Calculated properties

α-cristobalite SiO2(101) with 4.9 Si-H per nm², etch step (*O)3SiH + HF(g) + NH3(g) → (*O)3SiF + H2(g) + NH3(g) (HF replacing H, with NH3 as the proton's relay), 1.63 nm² cell by r2SCAN+rVV10 (remark: not checked against measurements) => total adsorption energy of the two co-adsorbed reactants (negative for exothermic adsorption) -0.98 eV, energy of the separated products relative to the separated reactants -1.50 eV, ΔE (separated reactants → adsorbed products) -1.79 eV, energy to remove the two co-adsorbed product molecules to the gas phase 0.28 eV
Si(111), with one CH3 on each top Si atom, etch step (*Si)3Si(CH3) + HF(g) + HF(g) → (*Si)2SiF(CH3) + *SiH + HF(g) (HF breaking the Si-Si back bond, with a second HF as the proton's relay), 1.15 nm² cell by HSE06-D3(BJ)//r2SCAN+rVV10 with a CCSD(T) cluster correction (remark: not checked against measurements) => total adsorption energy of the two co-adsorbed reactants (negative for exothermic adsorption) -0.41 eV, energy of the separated products relative to the separated reactants 0.23 eV, ΔE (separated reactants → adsorbed products) -0.02 eV